PBEsol on r²SCAN geometries predicts that an additional niobium atom in the amorphous Ni50Ta50 matrix (seeded in the largest open-volume sites and relaxed, site-averaged) (remark: the same calculation in r2SCAN missed its lab check; a learned potential made the glass; other atoms move most in some hops; single hops understate the barrier to diffusion) has a barrier of the easiest single hop of 1.82 eV.
RPBE on r²SCAN geometries gives an additional niobium atom in the amorphous Cu50Ta50 matrix (seeded in the largest open-volume sites and relaxed, site-averaged) (remark: the same calculation in r2SCAN missed its lab check; a learned potential made the glass; some hops end in hardly any well; single hops understate the barrier to diffusion) a barrier of the easiest single hop of 1.24 eV.
RPBE on r²SCAN geometries predicts that an additional yttrium atom in the amorphous Pd80Si20 matrix (seeded in the largest open-volume sites and relaxed, site-averaged) (remark: the same calculation in r2SCAN missed its lab check; a learned potential made the glass; single hops understate the barrier to diffusion) has a barrier of the easiest single hop of 0.82 eV.
RPBE on r²SCAN geometries gives an additional vanadium atom in the amorphous ZrB2 matrix (seeded in the largest open-volume sites and relaxed, site-averaged) (remark: the same calculation in r2SCAN missed its lab check; a learned potential made the glass; other atoms move most in some hops; single hops understate the barrier to diffusion) a barrier of the easiest single hop of 1.91 eV and a solution energy at the easiest hop's saddle (against bulk V) of 2.11 eV.
RPBE on r²SCAN geometries predicts that an additional bismuth atom in the amorphous Ir45Ta55 matrix (seeded in the largest open-volume sites and relaxed, site-averaged) (remark: the same calculation in r2SCAN missed its lab check; a learned potential made the glass; single hops understate the barrier to diffusion) has a barrier of the easiest single hop of 1.56 eV.
r²SCAN gives an additional tantalum atom in the amorphous Cu50Zr50 matrix (seeded in the largest open-volume sites and relaxed, site-averaged) (remark: this method missed its lab check; a learned potential made the glass; single hops understate the barrier to diffusion) a barrier of the easiest single hop of 0.88 eV.
PBEsol on r²SCAN geometries predicts that an additional phosphorus atom in the amorphous Cu50Zr50 matrix (seeded in the largest open-volume sites and relaxed, site-averaged) (remark: the same calculation in r2SCAN missed its lab check; a learned potential made the glass; some hops end in hardly any well; single hops understate the barrier to diffusion) has a barrier of the easiest single hop of 1.05 eV.
PBEsol on r²SCAN geometries gives an additional hafnium atom in the amorphous Ta40W35Si25 matrix (seeded in the largest open-volume sites and relaxed, site-averaged) (remark: the same calculation in r2SCAN missed its lab check; a learned potential made the glass; some hops don't start from their lowest state; single hops understate the barrier to diffusion) a barrier of the easiest single hop of 1.61 eV and a solution energy at the easiest hop's saddle (against bulk Hf) of 3.15 eV.
RPBE on r²SCAN geometries gives an additional phosphorus atom in the amorphous TaB2 matrix (seeded in the largest open-volume sites and relaxed, site-averaged) (remark: the same calculation in r2SCAN missed its lab check; a learned potential made the glass; single hops understate the barrier to diffusion) a barrier of the easiest single hop of 1.62 eV and a solution energy at the easiest hop's saddle (against bulk P) of 2.79 eV.
PBEsol on r²SCAN geometries predicts that an additional potassium atom in the amorphous Hf41Si11N48 matrix (seeded in the largest open-volume sites and relaxed, site-averaged) (remark: the same calculation in r2SCAN missed its lab check; a learned potential made the glass; other atoms move most in some hops; single hops understate the barrier to diffusion) has a barrier of the easiest single hop of 0.94 eV and a solution energy at the easiest hop's saddle (against bulk K) of 2.30 eV.
r²SCAN gives an extra Li atom in amorphous Mo2C (relaxed from the largest voids, mean over sites) (remark: this method missed its lab check; a learned potential made the glass; single hops understate the barrier to diffusion) a barrier of the easiest single hop of 1.34 eV and a solution energy at the easiest hop's saddle (against bulk Li) of 1.87 eV.
PBEsol on r²SCAN geometries predicts that an additional titanium atom in the amorphous Pd80Si20 matrix (seeded in the largest open-volume sites and relaxed, site-averaged) (remark: the same calculation in r2SCAN missed its lab check; a learned potential made the glass; other atoms move most in some hops; single hops understate the barrier to diffusion) has a barrier of the easiest single hop of 0.80 eV.